{"formula": "GeSiC2 (11-20)", "sg": "R3m, no. 160", "case": "hydrogen-terminated film, 6.3 Å thick", "xc": "BLYP+D3", "E_vac − E_VBM [eV]": 4.65}